DFT results

1. C2 Gd2 I1 Th1 (P3̄m1, no. 164): r2SCAN ⟨γ⟩_Wulff 0.61 J/m², equilibrium crystal shape (ECS) flatness 2.26, elongation of the Wulff shape 1, formation energy ΔE_f for a 5 nm crystallite -0.620 eV per atom
2. scandium aluminate (ScAlO₃) (R3c, no. 161): r2SCAN ε_∞ (r2SCAN) 3.91
3. Cl1 Cs1 O6 Sb4 (P6/mmm, no. 191): vdW-DF3-opt2 density 4.51 g/cm^3, formation energy with respect to competing phases 77 meV atom⁻¹
4. boron-doped silicon grown at 1200 °C with a dopant concentration of 10^18.5 cm⁻³: VASP (PBEsol with hybrid band edges) base-10 logarithm of the hole concentration per cm³ 18.50, log10 of the solubility limit in cm⁻³ 19.95, supersaturation in energy terms -0.595 eV
5. Ba1 Ga2 Pd2 (P4/nmm, no. 129): r2SCAN density 7.64 g/cm^3, formation energy with respect to competing phases 41 meV atom⁻¹, cohesive energy E_c 3.88 eV per atom, Fermi-level density of states 0.53 per eV per atom
6. lithium hexafluorohafnate (Li₂HfF₆) (P3̄1m, no. 162): r2SCAN density 5.21 g/cm^3, formation energy with respect to competing phases -15 meV atom⁻¹, cohesive energy E_c 5.36 eV per atom
7. Si: the Si(001) surface with 3 O and 2 Si added, structure 49f7c4: our DFT code (PBEsol) energy difference ΔE with respect to the starting configuration -2.57 eV
8. Al1 Mo1 Si1 (P3₂12, no. 153): r2SCAN V/N 14.2 Å³/atom
9. Σ5(210) Cu boundary containing B and Hf solutes: VASP (PBEsol) GB segregation energy -1.65 eV per solute, strengthening/embrittling energy (positive if embrittling) -0.675 eV per solute, grain boundary expansion 0.959 Å
10. strontium magnesium pyrophosphate (SrMgP₂O₇) (P1̄, no. 2): r2SCAN+rVV10 heat of formation -2.94 eV per atom
11. rubidium auride (RbAu) (Fm3̄m, no. 225): r2SCAN theoretical band-gap energy 2.49 eV
12. Y3Ni3Al3H (P-6): r2SCAN heat of formation -0.59 eV per atom
13. Hf2 S1 Si2 Te1 (P4mm, no. 99): r2SCAN+rVV10 heat of formation -1.02 eV per atom
14. Tl7Sm6InSe14 (R-3): r2SCAN+rVV10 (remark: 4f moments left out) magnetic moment per atom 0.00 μB/atom
15. In2O3: In2O3 with 4 F added and 1 O removed, in charge state −1, structure ad4485: r2SCAN energy difference ΔE with respect to the starting configuration 0.01 eV
16. Ge1 O3 Sn1 (P3̄1c, no. 163), (0001)-oriented surface: r2SCAN+rVV10 IE (semilocal DFT) 4.81 eV, electron affinity (semilocal DFT) 2.85 eV